Calculated properties

Task: estimate the ωB97M-V//ωB97X-D3(BJ) result for the protonolysis reaction GaH2(CH3)(g) + H2(g) → GaH3(g) + CH4(g).
Answer: Eckart tunneling factor at the highest transition state (100 °C) 7.6, Eckart tunneling factor at the highest transition state (200 °C) 2.9, Eckart tunneling factor at the highest transition state (300 °C) 2 and Eckart tunneling factor at the highest transition state (400 °C) 1.6

Task: estimate the PBEsol at r²SCAN's lattice result for N on O's site in rhombohedral LaAlO3 (space group R-3c) (charge +3, C1 symmetry).
Answer: mean distance from N to 2 O neighbours (for the defect's N) 1.474 Å

Task: estimate the transition-state theory on HSE06-D3(BJ)//r²SCAN+rVV10 with a ωB97M-V cluster correction result for the etch step (*Ge)2GeBr2 + HBr(g) → (*Ge)GeBr3 + *GeH (HBr breaking the Ge-Ge back bond; once the site has reacted with 1 HBr) on Ge(100)-(2×1), with one Br on each dimer atom (1.28 nm² cell) (remark: r2SCAN+rVV10 missed its lab check on barriers; a higher saddle may lie on the way; includes the strain of a crowded layer).
Answer: log10 of the rate of crossing the barrier in s⁻¹ (from the gas at 1 Torr, per free site, 25 °C) -26.9, log10 of the rate of crossing the barrier in s⁻¹ (from the gas at 1 Torr, per free site, 250 °C) -14.3, log10 of the rate of crossing the barrier in s⁻¹ (from the gas at 1 Torr, per free site, 600 °C) -7.4, log10 of the rate constant of crossing the barrier in s⁻¹ (from the adsorbed state, 25 °C) -21.5, log10 of the rate constant of crossing the barrier in s⁻¹ (from the adsorbed state, 250 °C) -7.3 and log10 of the rate constant of crossing the barrier in s⁻¹ (from the adsorbed state, 600 °C) 0.2

Task: estimate the HSE06 result for migration of the C_O–V_O pair in MgO (space group Fm-3m) (path: the lowest for long-range travel, charge -2) (remark: not checked against measurements).
Answer: migration barrier 4.72 eV

Q: What does PBEsol on HSE06 geometries give for a copper–indium defect pair (Cu_i–In_Hf) in monoclinic HfO2 (space group P2_1/c) (charge -1, spin 1/2, about C1 symmetry, nucleus: Hf with 7 O at 2.08 to 2.30 Å and 1 Cu at 2.58 Å, 2.58 Å from the atom with the most spin) (remark: this charge is never the stable one)?
A: The net spin on the atom (in its Voronoi cell) is 0.141 electrons.

Task: estimate the r²SCAN+rVV10 result for the band of the bend of OH bonded to Hf and Si (one mode per cell) at the reacting site after the step O-HfBr3* + H2O → O-HfBr2(OH)* + HBr (earlier: HfBr4 binds at O-H and loses Br as HBr) on α-cristobalite SiO2(101) surface with 4.9 single silanol groups per nm² (in-plane cell area of 1.6 nm²) (remark: the product may have lower forms).
Answer: share of the named motion in the band 79 %

Task: estimate the rev-vdW-DF2 result for V_S–Te_S vacancy–substitution complex, coplanar, in isolated monolayer 2H-MoS2 (remark: not checked against measurements).
Answer: binding energy (positive if they attract) (between neutral defects) 0.04 eV

Q: What does ωB97M-V//ωB97X-D3(BJ) give for the gas-phase dissociative electron attachment e⁻ + TiH(iPr)3 → Ti(iPr)3⁻ (rearranged) + H (remark: not checked against measurements)?
A: The thermochemical threshold energy at 0 K is 2.32 eV.

Q: What does HSE06 ΔSCF on r²SCAN geometries give for a Zn atom (with a share of the trapped electrons; neighbours O at 2.03 and 2.06 Å; H at 1.72 Å; nearest metal Zn at 2.42 Å; 1.52 Å from the defect) at an O vacancy with one H 2.4 Å away (charge -1; as H on metal; the missing O was bonded to 1 In, 1 Ga and 2 Zn; the metals nearest to the vacant site are Zn at 1.5 Å, Zn at 1.6 Å, In at 2.0 Å, Ga at 3.0 Å and Ga at 3.6 Å) in amorphous In-Ga-Zn-O (In:Ga:Zn = 1:1:2) (remark: not checked against measurements; a learned potential made the glass; it may ionize in a larger cell; metals trap two of the electrons, and in HSE06 such forms are almost never as stable as charge +1; includes a lasting rearrangement of the glass; without the cell's charged background, about 0.2 eV higher per unit of positive charge)?
A: The core-level Zn 2p binding-energy shift (relative to its element's mean in the defect-free film) is -0.03 eV.

Q: What does r²SCAN+rVV10 give for Ca/Ge co-substituted wurtzite AlN with cation-site fractions of 25% Ca and 25% Ge (stress-free, single Al24Ca12Ge12N48 special quasirandom structure, collective polarization reversal through the hexagonal-BN-like intermediate)?
A: The mean travel of the anions relative to the cations is 1.182 Å and the effective charge of an anion over its travel is -3.03 e.

Task: estimate the PBE0-D3(BJ)/SMD//B3LYP-D4 result for the cleavage of the Si–Si bond in the Si cluster model SiH2(SiH3)-SiH3 by HF in water (1 explicit waters beyond the reactants, c(etchant) = 1 mol/L, associative) (remark: this method missed its lab check; the change with temperature is unreliable).
Answer: log10 of the Eyring rate per bond in s⁻¹ (80 °C, 1 mol/L of etchant) -11.2

Task: estimate the rev-vdW-DF2 result for a single In adatom on bare AlN(10-10) (remark: the same calculation in r2SCAN+rVV10 missed its lab check on barriers).
Answer: hopping diffusion barrier in the easiest direction 0.093 eV and hopping diffusion barrier in the second easiest direction 0.801 eV

Q: What does r²SCAN give for vacancy-mediated tungsten diffusion in Al3Ti (space group I4/mmm) (from substitutional W on the Al sublattice plus an Al vacancy, the most stable pair having W on an Ti site) (remark: not checked against measurements; a lower, disordered structure isn't counted; the host rearranges differently round the pair and the lone vacancy)?
A: The solute-vacancy binding energy (positive if they attract) is 0.64 eV.

Q: What does PBEsol on HSE06 geometries give for yttrium on the zirconium site (YZr) in m-ZrO2 (charge 0, spin 1/2, about C1 symmetry, nucleus: O with 2 Zr at 2.00 to 2.12 Å and 1 Y at 2.17 Å, 2.89 Å from the atom with the most spin) (remark: a lower, rearranged state exists)?
A: The isotropic ¹⁷O hyperfine coupling a is -4.39 MHz, the axial ¹⁷O hyperfine coupling b (A∥ = a + 2b) is -8.97 MHz, the quadrupole coupling eQVzz/h of ¹⁷O is -1.13 MHz and the net spin on the atom (in its Voronoi cell) is 0.058 electrons.

Task: estimate the HSE06 on r²SCAN geometries result for a Ga atom (bonded to 5 O at 1.88 to 2.00 Å) (the higher in coupling of 2 such) in a-InGaO (In:Ga = 1:5) (defect-free quenched configuration #4) (remark: such values missed their lab check; a learned potential made the glass).
Answer: quadrupole coupling C_Q of ⁷¹Ga 8.7 MHz

Q: What does r²SCAN+rVV10 give for the band of the antisymmetric Ge-H stretch of GeH3 bonded to Ge (2 modes per cell) at the reacting site after the step Ge2H6(g) → Ge2H5* + H* (at two bonded surface atoms (bare Si and bare Si)) on otherwise H-covered Si(110) (1.3 nm² cell) (remark: not checked against measurements; the product may have lower forms)?
A: The infrared intensity (per cell, field normal to the surface) is 41 km/mol.

Q: What does RPBE on r²SCAN geometries give for titanium in an interstitial position (Ti_i) in Mo2C (space group Pbcn) (remark: not checked against measurements)?
A: The solution energy (against bulk Ti) is 4.24 eV.

Task: estimate the rev-vdW-DF2 result for the reaction CHC(CF3)O* → CC(CF3)O* + H* on Ir(100) (remark: this method missed its lab check).
Answer: activation barrier from the adsorbed reactant 0.95 eV

Q: What does ωB97M-V/C-PCM//B3LYP-D4 give for aqueous hydrolytic cleavage of the Si–Si bond of SiH3–SiH3 by water, a molecular cluster model of silicon (no further explicit waters, etchant at 1 mol/L, direct path with no adduct) (remark: this method missed its lab check)?
A: The Gibbs energy barrier at 25 °C (largest rise from the reactants or any minimum reached first) is 177.0 kJ/mol and the log10 of the Eyring rate per bond in s⁻¹ (25 °C, in pure water) is -18.2.

Task: estimate the r²SCAN+rVV10 result for the reaction ScI2* + F* → Sc vacancy + ScFI2(g) at a top Sc atom (originally bonded to 5 F) on ScF3(100) slab at its fivefold-coordinated site (surface area of 1.62 nm² per cell) (remark: not checked against measurements; a state may be metastable; includes a rearrangement of the surface; the vacancy's form may be peculiar to r2SCAN+rVV10).
Answer: desorption energy of the etch product 5.66 eV

Task: estimate the RPBE ΔSCF on r²SCAN+rVV10 geometries result for a surface Ti atom (bonded to 8 Si, and to Cl of the adsorbate; 0.1 Å above the adsorbate-free surface's top heavy atom; one of 2 alike) beside reacted SOCl2 (split into S (on Si and Ti), O (on Si and Ti) and 2 × Cl (on Ti)) on clean (001) face of TiSi2 in the C54 structure (adsorbed at a surface density of 0.64 × 10¹⁴ per cm²) (remark: its lab check passed, but had no case like this; the thin slab distorts; the surface is metastable, as it has a lower form; its calibration, in a metal, may not carry over; other products may be lower).
Answer: core-level Ti 2p3/2 binding energy (from the Fermi level, calibrated to one measured line) 454.20 eV

Q: What does rev-vdW-DF2//r²SCAN+rVV10 give for iPrOH adsorbed on bare bixbyite In2O3(111) (coverage 0.56 × 10¹⁴ cm⁻², molecular state)?
A: The adsorption energy (negative if bound) is -1.11 eV.

Task: estimate the RPBE//rev-vdW-DF2 result for the elementary step WO(C6H6)* + * → WO* + C6H6* on W(110) (remark: an adsorbate's ring lies on the surface, and has nearly left its metal).
Answer: activation barrier from the adsorbed reactant 0.78 eV

Task: estimate the ωB97M-V//ωB97X-D3(BJ) result for the gas-phase dissociation NbCl4(NHtBu)⁻ → NbCl3(NHtBu)⁻ + Cl (remark: not checked against measurements).
Answer: dissociation energy at 0 K 3.98 eV